Calculated properties

compound  space group  system  functional  remark  result
MnPtSe2  P-3m1  on the lattice of MnPtTe2  SCAN  -  density of states within about 0.4 eV of the Fermi level 0.701 states/eV per atom; largest spin moment on one atom 4.398 μB
GaNbSe4  P2/m  -  PBE+D2  -  density of states within about 0.2 eV of the Fermi level 0.345 states/eV per atom
Ba2TiSnO6  P4/mmm  uniaxial strain ε = -1% along [001]  MACE-MPA-0 (machine-learned potential)  -  volume 13.8 Å³ per atom
TiPd  R-3m  -  optB88-vdW  -  mean Fermi velocity 3.116 10⁵ m/s; energy relative to the CsCl type structure 106.1 meV/atom
MgGeN2  P3m1  -  r2SCAN  doubtful: it includes the strain energy of another functional's geometry  formation energy -0.49 eV per atom
WO3  Im-3  +5.4% shear strain between [001] and [110]  PBE  doubtful  hole mass (harmonic mean over directions) 1.874 m_e
CsSnClI2  Pmmm  -  PBE  -  volume 43.9 Å³ per atom
TaSbO5  P2/m  -  MS2  -  theoretical smallest direct gap 2.072 eV